Calculated properties

At the r²SCAN+rVV10 level, Be₂BiCsCl₈ (space group R3̄) shows an E_hull of 24 meV per atom, an E_coh of 3.47 eV/atom, a theoretical density of 3.48 g/cm^3 and a SOC-corrected formation energy of -1.636 eV/atom.
According to r²SCAN shifted to the HSE06 gap, Zr₂ZnBaN₄ (space group Cmcm) has an a-axis refractive index at 589 nm of 3.38, an index of refraction for b-polarized light (589 nm) of 3.10 and a refractive index along the c axis at 589 nm of 2.93.
According to r2SCAN, GaCrNbC (space group P3̄m1) has a Ga 4p orbital occupancy per atom of 2.2, a DOS-weighted average of E − E_F over occupied Ga 4p states of -2.98 eV, a C 2p orbital occupancy per atom of 3.2 and a DOS-weighted average of E − E_F over occupied C 2p states of -4.51 eV.
At the r2SCAN level, RhHf (space group Pnma) shows a mean Hf Bader volume of 13.7 Å^3 and a mean Rh Bader volume of 21.6 Å^3.
When V2O3 (corundum, R-3c) is measured, the density is 4.843 g/cm³. When V2O3 (karelianite, corundum type, R-3c) is measured, the bulk modulus is 175 GPa (300 K). When V2O3 (α-Al2O3 type (trigonal), R-3c) is measured, the shear modulus is 81.2 GPa (single crystal, 298 K, Hill average, ultrasonic pulse) and the Poisson's ratio is 0.294 (single crystal, 298 K, Hill average, ultrasonic pulse). According to r²SCAN+U, monoclinic V₂O₃ has a modulus of rigidity (G) of 97.6 GPa, a modulus of elasticity in tension of 254 GPa, a Poisson's ratio ν of 0.30, a theoretical density of 4.91 g/cm^3, a bulk modulus under hydrostatic loading of 215 GPa and an elastic anisotropy (universal index) of 0.17.
At the r2SCAN level, Mn2AuC (space group R-3m) shows a size of the spin moment per manganese atom with spin-orbit interaction included of 2.75 Bohr magnetons and a size of the spin moment per carbon atom with spin-orbit interaction included of 0.32 Bohr magnetons.
At the r²SCAN+U level, CoGe(BO3)2 (space group R-3) shows a bulk modulus B_0 of 185 GPa.
According to r2SCAN, TiNbGe2Sb2 (space group P4mm) has a Ge 4p orbital occupancy per atom of 2.8, a DOS-weighted average of E − E_F over occupied Ge 4p states of -3.76 eV, a Sb 5s orbital occupancy per atom of 1.6, a DOS-weighted average of E − E_F over occupied Sb 5s states of -9.54 eV, a Sb 5p orbital occupancy per atom of 3.4 and a DOS-weighted average of E − E_F over occupied Sb 5p states of -3.26 eV.
According to r2SCAN, Sn₈Co (space group P6̄2m) has a ρλ product along the least favorable axis of 19.8 ×10⁻¹⁶ Ω m².
According to r2SCAN, the 119Sn Mössbauer spectrum of SrRu2Sn2B (space group P4/mmm) has a chemical isomer shift of tin relative to SnO₂ or CaSnO₃ of 1.76 mm/s, a ΔE_Q(Sn) of -0.44 mm/s, a V_zz(Sn) of 5.30 ×10²¹ V/m² and an asymmetry parameter of the electric field gradient at Sn of 0.00.
At the r2SCAN level, Hf₇B₆CN₂ (space group Cmmm) shows a L* value of 74, a CIELAB a* of 2, a CIELAB b* (+ yellow, − blue) of -4 and a C* of 4.
According to r²SCAN+rVV10, C₁₄H₁₆AuS₆ (space group P1̄) has a single-crystal elastic constant C24 of 0.1 GPa, a single-crystal elastic constant C25 of -1.1 GPa, a single-crystal elastic constant C26 of -1.5 GPa, a single-crystal elastic constant C34 of 0.0 GPa, a single-crystal elastic constant C35 of -4.4 GPa and a single-crystal elastic constant C36 of 1.8 GPa.